DFT results

According to PBEsol, perovskite CaTiO3 with 3 Y for Ca and 3 Al for Ti in 8 formula units (one quasi-random cell, stress-free, space group P1, pseudocubic axes a ≤ b ≤ c, single domain at 0 K and fixed strain) (remark: the same calculation in r2SCAN+rVV10 missed its lab check; the perovskite cell's tilts and polarity may come from its cation order; the cell is polar, so this may be a frozen ferroelectric's response; r2SCAN+rVV10 overestimates undoped CaTiO3's permittivity) has a secant permittivity along b between ±1 MV/cm of 71.1, a b-axis induced polarization at E = 1 MV/cm (stiffer bias polarity) of 5.37 μC cm⁻², an energy-storage density W at E = 1 MV/cm (E ∥ b, stiffer polarity) of 2.53 J/cm³, an induced polarisation along the b axis at 1 MV/cm (softer polarity) of 7.04 μC cm⁻² and an ESD at 1 MV/cm along b (softer bias polarity) of 3.45 J/cm³.